DFT results

When LiLuNiSi [F-43m] is calculated with PBEsol, the hole effective mass (harmonic mean over directions) is 0.349 mₑ, the shear modulus (VRH average) is 63.58 GPa, the Young's modulus (Voigt–Reuss–Hill average) is 160.5 GPa, the elastic constant C11 is 191.7 GPa and the elastic constant C12 is 72.61 GPa. When rhombohedral GeBi2Te4 [R-3m, No. 166] ((10-10) in-plane biaxial strain of -1%) is calculated with rVV10, the hole effective mass (harmonic mean over directions) is 0.090 mₑ, the strain energy is 1.371 meV per atom and the average in-plane stress (tensile positive) is -0.659 GPa.